Computed values

5-layer stack of WS2 in AbA BcB CbC BcB AbA stacking, site letters run upward through the stack, cations lowercase and anions uppercase by rev-vdW-DF2 with spin-orbit coupling (remark: not checked against measurements) → mean electrostatic potential at layer 2's atoms minus layer 1's (from the bottom) -51.9 mV, mean electrostatic potential at layer 3's atoms minus layer 2's (from the bottom) -0.9 mV, mean electrostatic potential at layer 4's atoms minus layer 3's (from the bottom) 0.9 mV, mean electrostatic potential at layer 5's atoms minus layer 4's (from the bottom) 51.9 mV
4-layer WSe2 with AbA BcB CbC BaB stacking, site letters run upward through the stack, cations lowercase and anions uppercase by r2SCAN+rVV10 (remark: not checked against measurements) → mean electrostatic potential at layer 2's atoms minus layer 1's (from the bottom) -39.6 mV, electron transfer upward from layer 1 to layer 2 1.34 ×10¹² cm⁻², mean electrostatic potential at layer 3's atoms minus layer 2's (from the bottom) -1.2 mV, electron transfer upward from layer 2 to layer 3 -0.03 ×10¹² cm⁻², mean electrostatic potential at layer 4's atoms minus layer 3's (from the bottom) -53.9 mV, electron transfer upward from layer 3 to layer 4 1.49 ×10¹² cm⁻²
5-layer stack of BN in Ab Ca Bc Ca Ab stacking, site letters run upward through the stack, cations lowercase and anions uppercase by rev-vdW-DF2 (remark: not checked against measurements) → mean electrostatic potential at layer 2's atoms minus layer 1's (from the bottom) -108.2 mV, mean electrostatic potential at layer 3's atoms minus layer 2's (from the bottom) -135.0 mV, mean electrostatic potential at layer 4's atoms minus layer 3's (from the bottom) 135.0 mV, mean electrostatic potential at layer 5's atoms minus layer 4's (from the bottom) 108.2 mV
van der Waals stack of 4 MoS2 monolayers arranged as AbA/BcB/AbA/BcB, site letters run upward through the stack, cations lowercase and anions uppercase by LDA (remark: not checked against measurements) → mean electrostatic potential at layer 2's atoms minus layer 1's (from the bottom) -66.2 mV, mean electrostatic potential at layer 3's atoms minus layer 2's (from the bottom) 78.8 mV, mean electrostatic potential at layer 4's atoms minus layer 3's (from the bottom) -94.7 mV
3-layer MoSe2 nanosheet with mirror-symmetric AbA–BcB–AbA stacking, site letters run upward through the stack, cations lowercase and anions uppercase by rev-vdW-DF2 (remark: not checked against measurements) → mean electrostatic potential at layer 2's atoms minus layer 1's (from the bottom) -40.4 mV, mean electrostatic potential at layer 3's atoms minus layer 2's (from the bottom) 40.4 mV
6-layer stack of InSe in AbbA BccB CaaC AbbA BccB CaaC stacking, site letters run upward through the stack, cations lowercase and anions uppercase by r2SCAN+rVV10 (remark: not checked against measurements) → mean electrostatic potential at layer 2's atoms minus layer 1's (from the bottom) 13.0 mV, electron transfer upward from layer 1 to layer 2 0.19 ×10¹² cm⁻², mean electrostatic potential at layer 3's atoms minus layer 2's (from the bottom) 0.4 mV, electron transfer upward from layer 2 to layer 3 0.27 ×10¹² cm⁻², mean electrostatic potential at layer 4's atoms minus layer 3's (from the bottom) -0.3 mV, electron transfer upward from layer 3 to layer 4 0.28 ×10¹² cm⁻²
a 3-layer stack of α-In2Se3 (fourfold side down) in AbBcA CbBaC AbBcA stacking, sites lettered from the bottom, anions in capitals by rev-vdW-DF2 (remark: not checked against measurements; rough, as the gap is nearly or fully closed) → mean electrostatic potential at layer 2's atoms minus layer 1's (from the bottom) -650.2 mV, mean electrostatic potential at layer 3's atoms minus layer 2's (from the bottom) -607.7 mV
4-layer stack of H-MoTe2 in AbA CaC AcA CbC stacking, site letters run upward through the stack, cations lowercase and anions uppercase by optB86b-vdW (remark: not checked against measurements) → mean electrostatic potential at layer 2's atoms minus layer 1's (from the bottom) 61.9 mV, mean electrostatic potential at layer 3's atoms minus layer 2's (from the bottom) 0.0 mV, mean electrostatic potential at layer 4's atoms minus layer 3's (from the bottom) -61.9 mV
3-layer GaSe with AbbA BccB CaaC stacking, site letters run upward through the stack, cations lowercase and anions uppercase by HSE06 on r2SCAN+rVV10 geometries (remark: not checked against measurements) → mean electrostatic potential at layer 2's atoms minus layer 1's (from the bottom) -7.8 mV, mean electrostatic potential at layer 3's atoms minus layer 2's (from the bottom) -23.1 mV
a 3-layer stack of GaS in AbbA CaaC AbbA stacking, sites lettered from the bottom, anions in capitals by optB86b-vdW (remark: not checked against measurements) → mean electrostatic potential at layer 2's atoms minus layer 1's (from the bottom) 21.8 mV, mean electrostatic potential at layer 3's atoms minus layer 2's (from the bottom) -21.8 mV
a 3-layer stack of WSi2N4 in AbBcBbA BcCaCcB CbBaBbC stacking, sites lettered from the bottom, anions in capitals by rev-vdW-DF2 with spin-orbit coupling (remark: not checked against measurements) → mean electrostatic potential at layer 2's atoms minus layer 1's (from the bottom) 141.4 mV, mean electrostatic potential at layer 3's atoms minus layer 2's (from the bottom) -0.7 mV
a 4-layer stack of MoSi2N4 in AbBcBbA BcCaCcB CaAbAaC AbBcBbA stacking, sites lettered from the bottom, anions in capitals by HSE06 on r2SCAN+rVV10 geometries (remark: not checked against measurements) → mean electrostatic potential at layer 2's atoms minus layer 1's (from the bottom) 128.8 mV, mean electrostatic potential at layer 3's atoms minus layer 2's (from the bottom) 128.0 mV, mean electrostatic potential at layer 4's atoms minus layer 3's (from the bottom) 122.2 mV